DFT results

fluorite PrO₂, at 12 GPa
functional: DFT-r2SCAN
total magnetic moment per atom: 0.33 μ_B/atom

RbCuMnN2 (P-4m2)
functional: SCAN
total magnetic moment per atom: 0.60 μ_B/atom

Li₂FeP₂S₆ (P312), +1% biaxial strain in the (0001) plane
functional: DFT-PBE
total magnetic moment per atom: 0.36 μ_B/atom

VSe₂ (Pnnm)
functional: AM05
total magnetic moment per atom: 0.33 μ_B/atom